{"compound": "Ti3ZrHf2N6", "space_group": "C2/m", "system": "at 3 GPa", "method": "r²SCAN+rVV10", "DOS within ~0.4 eV of EF [states/eV per atom]": 0.375}
{"compound": "Ta4Zr4Se3S", "space_group": "I4mm", "method": "optB88-vdW", "DOS within ~0.4 eV of EF [states/eV per atom]": 0.540}
{"compound": "Y2SiTe", "space_group": "C2/m", "method": "rSCAN", "DOS within ~0.4 eV of EF [states/eV per atom]": 0.272}
{"compound": "Cu5Ni", "space_group": "C2/m", "method": "hybrid DFT (HSE06)", "DOS within ~0.4 eV of EF [states/eV per atom]": 0.289}
{"compound": "ZnNiCoSc3", "space_group": "I4/mmm", "method": "HISS", "remark": "doubtful: the cells may be in different spin or electronic states, so their differences needn't come from the stated change", "DOS within ~0.4 eV of EF [states/eV per atom]": 0.459, "energy of mixing ΔE_mix (reference states: Sc3Co2Zn and Sc3Ni2Zn, both in space group P4/mmm) [meV/atom]": 205.9}
{"compound": "Sn5GeSi2C2", "space_group": "Cm", "method": "DFT (PBEsol)", "DOS within ~0.4 eV of EF [states/eV per atom]": 0.096, "highest zone-center phonon frequency of the computed cell [cm⁻¹]": 603.6, "energy of mixing ΔE_mix (reference states: Sn5GeSi4 and Sn5GeC4, both in space group Imm2) [meV/atom]": 59.80}
{"compound": "MnNbTa", "space_group": "Ima2", "method": "hybrid DFT (HSE06)", "DOS within ~0.4 eV of EF [states/eV per atom]": 0.698, "highest zone-center phonon frequency of the computed cell [cm⁻¹]": 336.2, "energy of mixing ΔE_mix (reference states: Nb2Mn and Ta2Mn, both in space group I4/mcm) [meV/atom]": 279.1}
{"compound": "MgCa5", "space_group": "P4/mmm", "method": "revTPSS", "DOS within ~0.4 eV of EF [states/eV per atom]": 1.073}
{"compound": "Pb3Sn", "space_group": "P-4m2", "method": "SG4", "DOS within ~0.4 eV of EF [states/eV per atom]": 0.257, "ΔH_mix from the Fd-3m end members Sn and Pb [meV/atom]": 19.44}
{"compound": "Sc3RuAg2", "space_group": "P4/mmm", "method": "r²SCAN+rVV10", "DOS within ~0.4 eV of EF [states/eV per atom]": 0.648}
{"compound": "LaPd2PtAuAg", "space_group": "Cm", "method": "DFT (LDA)", "DOS within ~0.4 eV of EF [states/eV per atom]": 0.521}
{"compound": "1T-TaTe2", "space_group": "P-3m1", "method": "SOGGA", "DOS within ~0.4 eV of EF [states/eV per atom]": 0.561}
{"compound": "NiFe3Ti8", "space_group": "P422", "method": "hybrid DFT (HSE06)", "DOS within ~0.4 eV of EF [states/eV per atom]": 0.612}
{"compound": "Ag2B", "space_group": "Fm-3m", "method": "mBEEF", "DOS within ~0.4 eV of EF [states/eV per atom]": 0.383}
{"compound": "hcp Pd", "space_group": "P63/mmc", "observed": "Pd (Fm-3m): plasma energy 5.67 eV (from infrared Drude fit, optical), plasma energy 5.5 eV", "method": "optB88-vdW", "DOS within ~0.4 eV of EF [states/eV per atom]": 1.963, "isotropically averaged Drude plasma energy [eV]": 6.381, "Drude ħω_p (c-axis component) [eV]": 6.326, "directionally averaged resistivity–mean free path product [10⁻¹⁶ Ω m²]": 4.290, "resistivity–mean free path product in the basal plane [10⁻¹⁶ Ω m²]": 4.050, "c-axis resistivity–mean free path product [10⁻¹⁶ Ω m²]": 4.865}
{"compound": "Pt9Mn2Hf", "space_group": "P-3m1", "method": "r²SCAN+SOC", "DOS within ~0.4 eV of EF [states/eV per atom]": 0.636, "largest local spin magnetic moment μ_spin [Bohr magnetons]": 4.073, "largest magnitude of the atomic orbital moment μL [Bohr magnetons]": 0.013}